CdZn3S3Te in P3m1, no. 156, neutral missing Zn atom (site 4 of 6), supercell of 48 atoms
functional: MS1
remark: doubtful: the moment doesn't fit the electron count, so bands are partly filled on this k-mesh
total magnetic moment per cell: 0.751 Bohr magnetons
maximum site-projected spin moment: 0.138 Bohr magnetons

Rb2MgMnF6 in Fm-3m, neutral F vacancy, 40-atom cell
functional: r2SCAN+rVV10
total magnetic moment per cell: 19 Bohr magnetons
maximum site-projected spin moment: 4.429 Bohr magnetons

β-BiNbO4, Be-for-Bi substitution (6-fold site), 1/4 substitution
functional: DFT-PBEsol
remark: doubtful
total magnetic moment per cell: 0.831 Bohr magnetons
maximum site-projected spin moment: 0.146 Bohr magnetons

MgCd6ZnSe8 in P-42m, no. 111, neutral missing Cd atom (site 2 of 3), supercell of 32 atoms
functional: DFT (LDA)
total magnetic moment per cell: 0.001 Bohr magnetons
maximum site-projected spin moment: 0.000 Bohr magnetons

FrLuS2 in P6_3/mmc, no. 194, Ca-for-Lu substitution, 1/8 substitution
functional: DFT-PBEsol
remark: doubtful
total magnetic moment per cell: 0.303 Bohr magnetons
maximum site-projected spin moment: 0.023 Bohr magnetons

Mo2STe3 in P-6m2, neutral Mo-on-Te antisite (site 1 of 3), 48-atom cell
functional: DFT-r2SCAN
remark: doubtful: the moment doesn't fit the electron count, so bands are partly filled on this k-mesh
total magnetic moment per cell: 1.25 Bohr magnetons
maximum site-projected spin moment: 1.085 Bohr magnetons

K2MnI5 in I4mm, no. 107, neutral missing I atom (1-fold site), supercell of 32 atoms
functional: r2SCAN+rVV10
total magnetic moment per cell: 17 Bohr magnetons
maximum site-projected spin moment: 4.308 Bohr magnetons

L12 MnPt3, Si-for-Pt substitution, 1/24 substitution
functional: DFT-HSE06
remark: doubtful: the cells may be in different spin or electronic states, so their differences needn't come from the stated change
total magnetic moment per cell: 37.97 Bohr magnetons

GaAl7P8 in P-42m, no. 111, neutral missing P atom (next to 3 Al and 1 Ga), supercell of 64 atoms
functional: TASK
total magnetic moment per cell: 1.004 Bohr magnetons
maximum site-projected spin moment: 0.288 Bohr magnetons

cubic BaSnO3 in Pm-3m, P substituting for Sn, 1 in 8
functional: DFT-r2SCAN
remark: doubtful
total magnetic moment per cell: 0.408 Bohr magnetons
maximum site-projected spin moment: 0.108 Bohr magnetons

LiSr4B3N6 in Im-3m, no. 229, neutral missing Sr atom, supercell of 28 atoms
functional: r2SCAN+D3(BJ)-ATM
total magnetic moment per cell: 1.923 Bohr magnetons
maximum site-projected spin moment: 0.110 Bohr magnetons

SrAl2As2 in P6_3/mmc, no. 194, neutral missing Al atom, supercell of 40 atoms
functional: DFT-PBEsol
remark: doubtful: the moment doesn't fit the electron count, so bands are partly filled on this k-mesh
total magnetic moment per cell: 0.778 Bohr magnetons
maximum site-projected spin moment: 0.043 Bohr magnetons

Sr2AlNbO6 in Fm-3m, no. 225, Se-for-Al substitution, 1/4 substitution
functional: r2SCAN-L
remark: doubtful
total magnetic moment per cell: 0.333 Bohr magnetons
maximum site-projected spin moment: 0.119 Bohr magnetons

zincblende MgTe, Si-for-Te substitution, 1/16 substitution
functional: r2SCAN+D3(BJ)
total magnetic moment per cell: 2 Bohr magnetons
maximum site-projected spin moment: 0.755 Bohr magnetons

delafossite YCuO2 in R-3m, W substituting for Cu, 1 in 13
functional: DFT-r2SCAN
total magnetic moment per cell: 1 Bohr magnetons

orthorhombic BaSi2, Ti-for-Ba substitution (9-fold site), 1/8 substitution
functional: EV93
total magnetic moment per cell: 1.998 Bohr magnetons
maximum site-projected spin moment: 1.432 Bohr magnetons